Task: estimate the r2SCAN ΔSCF on r2SCAN+rVV10 geometries result for a surface O atom (bonded to 2 Si, and to Mg of the adsorbate; 1.7 Å below the adsorbate-free surface's top heavy atom) beside the adsorbed product of the step O-Mg(C5H5)* + H2O → O-Mg(OH)* + CpH (earlier: MgCp2 binds at O-H and loses Cp as CpH) on α-cristobalite SiO₂(101) surface with 4.9 single silanol groups per nm² (0.61 nm⁻² coverage) (remark: its lab check passed, but had no case like this; the product may have lower forms).
Answer: O 1s XPS binding energy referred to the vacuum level of the surface before adsorption and calibrated to a single measured peak 538.80 eV, O 1s relative binding energy (substrate line set to zero) 0.82 eV, initial-state part of BE(O 1s) − BE(substrate O 1s) 0.86 eV and ΔBE_final(O 1s) vs. substrate peak -0.04 eV